Computed values

Within DFT (LDA), wurtzite Si₀.₅Ge₀.₅ [P6₃mc] (uniaxially strained by -1% along [11̄00]) is found to have a cell volume per atom of 20.4 A^3/atom.